Computed values

Within HISS + one-dimensional multiphonon theory with HSE06 coupling, an interstitial carbon atom in monoclinic hafnia (total spin moment of 1 μB in the -1 charge state and 0 μB in the -2 charge state, with a metastable structure in the -1 charge state) (remark: one charge is never the lowest (negative U); depends on where the coupling is taken; such values missed their lab check badly, and real capture can be far faster) is found to have a direct multiphonon electron capture cross-section at 300 K, charge state -1 of 1.8e-20 cm².
Within HSE06 + one-dimensional multiphonon theory, an interstitial iridium atom in 4H-silicon carbide (μ_tot(q = +3) = 0 μB, μ_tot(q = +2) = 1 μB) (remark: one charge is never the lowest (negative U); the carrier changes its orbital on the way; the repulsion is overstated; such values missed their lab check badly, and real capture can be far faster) is found to have a hole-capture cross section of the +2 charge state at 300 K, direct multiphonon process of 1.2e-22 cm², a hole-capture cross section of the +2 charge state at 150 K, direct multiphonon process of 1.7e-24 cm², a hole-capture cross section of the +2 charge state at 450 K, direct multiphonon process of 1.4e-21 cm², a direct multiphonon rate coefficient for hole capture at T = 300 K into the defect with initial charge q = +2 of 1.1e-15 cm³/s and an activation energy of the hole capture cross section near 300 K for charge state +2 of 0.16 eV.
Interstitial O in wurtzite GaN [P63mc] (net spin 1 μB at charge -1 and 0 μB at charge -2, in a metastable form at charge -1) was studied in DD-r²SCAN + one-dimensional multiphonon theory with HSE06 coupling (remark: one charge is never the lowest (negative U); the carrier changes its orbital on the way; depends on where the coupling is taken; such values missed their lab check badly, and real capture can be far faster), where its direct multiphonon electron capture cross-section at 300 K, charge state -1 equals 1.1e-18 cm².
Within HSE06 + one-dimensional multiphonon theory, a vacancy of In in InGaZnO4 [P2/m] (with its cations ordered, on the In site with 6 O neighbours at a mean 2.19 Å, net spin 1 μB at charge 0 and 2 μB at charge -1, in a metastable form at charge 0) (remark: may be a broken-symmetry spin state; one charge is never the lowest (negative U); the carrier changes its orbital on the way; from an extrapolated curve; other routes probably dominate; near or past the s-wave limit, so it only shows fast capture; such values missed their lab check badly, and real capture can be far faster) is found to have a hole-capture cross section of the -1 charge state at 300 K, direct multiphonon process of 3.4e-15 cm², a hole-capture cross section of the -1 charge state at 150 K, direct multiphonon process of 2.4e-15 cm², a hole-capture cross section of the -1 charge state at 450 K, direct multiphonon process of 3.8e-15 cm², a direct multiphonon rate coefficient for hole capture at T = 300 K into the defect with initial charge q = -1 of 2.8e-08 cm³/s and an activation energy of the hole capture cross section near 300 K for charge state -1 of 0.01 eV.